bare W(110) versus amorphous HfO2 with 6.7 OH per nm², initial uptake of tetrakis(dimethylamido)hafnium after the inhibitor thiophene (100 Pa; a layer with a one-molecule gap in each cell wherever it stays), precursor at 10 Pa
functional: transition-state theory on rev-vdW-DF2//r2SCAN+rVV10 (no better than guessing on published processes)
remark: this method missed its lab check on sticking probabilities; first steps on ideal surfaces, not a film's selectivity; one patch of a glass that a learned potential made; this approach missed its lab check on selectivity; uptake on W(110) is rough
log10 of the uptake rate on W(110) over that on HfO2 (150 °C): -6.1
log10 of the uptake rate on W(110) over that on HfO2 (250 °C): -7.0
log10 of the uptake rate on W(110) over that on HfO2 (350 °C): -7.4